DFT results

We ran PET-OMat-S (machine-learned potential) on triclinic InGa$_{3}$S$_{4}$Te$_{2}$ (space group P1) and found that its E$_{form}$ is -0.5 eV atom⁻¹.
When tetragonal NiCuAl$_{2}$ (space group I$\bar{4}$m2) is calculated with HSE, the E$_{form}$ is -0.4 eV atom⁻¹.
We ran vdW-DF on trigonal La$_{2}$Rh (space group P$\bar{3}$m1) and found that its E$_{form}$ is -0.6 eV atom⁻¹.
We ran WC on rhombohedral CaLaNS (space group R3m) (remark: doubtful: it includes the strain energy of another functional's geometry) and found that its E$_{form}$ is -1.9 eV atom⁻¹.
When LiHfIrGe (space group F-43m) is calculated with r²SCAN, the E$_{form}$ is -0.8 eV atom⁻¹.
When LaSbO4 (space group I41/a) is calculated with HSE, the E$_{form}$ is -2.4 eV atom⁻¹.
When tetragonal Na$_{2}$ScGaS$_{4}$ (space group I$\bar{4}$) is calculated with r²SCAN, the E$_{form}$ is -1.5 eV atom⁻¹.
We ran GGA-PBEsol on orthorhombic Ru$_{5}$Pt$_{3}$ (space group Amm2) and found that its E$_{form}$ is 0.1 eV atom⁻¹.
When Li2YInSeS3 (space group Pm) is calculated with r²SCAN, the E$_{form}$ is -1.6 eV atom⁻¹.
We ran rMS-RPBEl on cubic Cs$_{2}$PoBr$_{6}$ (space group Fm$\bar{3}$m) and found that its E$_{form}$ is -1.2 eV atom⁻¹.
We ran HSE on tetragonal MoIr$_{5}$Al$_{4}$ (space group P4/mmm) and found that its E$_{form}$ is -1.0 eV atom⁻¹.
When rhombohedral B$_{5}$N$_{2}$P$_{2}$Sb (space group R3m) is calculated with r2SCAN+SOC, the E$_{form}$ is 0.2 eV atom⁻¹.
When orthorhombic GaAlNSb (space group Pmn2$_{1}$) is calculated with MACE-MPA-0 (machine-learned potential) (remark: doubtful: it relaxed to a cell whose proportions differ from the given one's by over 8%), the E$_{form}$ is -0.2 eV atom⁻¹.
We ran r²SCAN on tetragonal Sr$_{2}$AlTaO$_{6}$ (space group P4/mmm) and found that its E$_{form}$ is -3.4 eV atom⁻¹.
We ran HSE on rhombohedral SrTaN$_{2}$ (space group R$\bar{3}$m) and found that its E$_{form}$ is -1.0 eV atom⁻¹.
We ran SCAN+rVV10 on MoVS3Te (space group P3m1) and found that its E$_{form}$ is -0.8 eV atom⁻¹.
We ran r²SCAN on SnZn3Se2Te2 (space group Amm2) and found that its E$_{form}$ is -0.5 eV atom⁻¹.
We ran SCAN on tetragonal Ca$_{2}$Au (space group I4/mmm) and found that its E$_{form}$ is -0.7 eV atom⁻¹.
When SrCaNBr (space group P2/m) is calculated with PET-OMAD-S (machine-learned potential), the E$_{form}$ is -1.5 eV atom⁻¹.
We ran LDA on orthorhombic HfRuVN$_{3}$ (space group Imm2) (remark: doubtful: it includes the strain energy of another functional's geometry) and found that its E$_{form}$ is -1.3 eV atom⁻¹.
We ran LDA on monoclinic RbKTl$_{2}$BrCl$_{3}$ (space group Pm) (remark: doubtful: it includes the strain energy of another functional's geometry) and found that its E$_{form}$ is -1.5 eV atom⁻¹.
We ran r²SCAN on tetragonal Ti$_{4}$NiPd (space group P4/mmm) and found that its E$_{form}$ is -0.4 eV atom⁻¹.
When trigonal SrLaZn$_{2}$Si$_{2}$ (space group P$\bar{3}$m1) is calculated with r²SCAN, the E$_{form}$ is -0.6 eV atom⁻¹.
We ran OFR2 on tetragonal CaRuIrAs$_{2}$ (space group I$\bar{4}$m2) and found that its E$_{form}$ is -0.6 eV atom⁻¹.
We ran GGA-PBEsol on CsRbH4N2 (space group Pm) and found that its E$_{form}$ is -0.4 eV atom⁻¹.
We ran LAK on ZrTi3B4 (space group Pmm2) (remark: doubtful: it includes the strain energy of another functional's geometry) and found that its E$_{form}$ is -0.8 eV atom⁻¹.
When trigonal Ag$_{2}$ZrP$_{2}$ (space group P$\bar{3}$m1) is calculated with r²SCAN, the E$_{form}$ is -0.5 eV atom⁻¹.
When monoclinic CaTa$_{2}$O$_{6}$ (space group C2/m) is calculated with r²SCAN, the E$_{form}$ is -3.2 eV atom⁻¹.
We ran rVV10 on trigonal Ti$_{3}$STe$_{5}$ (space group P3m1) and found that its E$_{form}$ is -0.8 eV atom⁻¹.
We ran WC on tetragonal MoGa$_{2}$Al (space group I4/mmm) and found that its E$_{form}$ is -0.1 eV atom⁻¹.
When monoclinic Rb$_{2}$SrPb$_{2}$Se$_{4}$ (space group C2/m) is calculated with GGA-PBEsol, the E$_{form}$ is -1.0 eV atom⁻¹.
We ran HSE on SrFe2S4 (space group I4/m) and found that its E$_{form}$ is -1.1 eV atom⁻¹.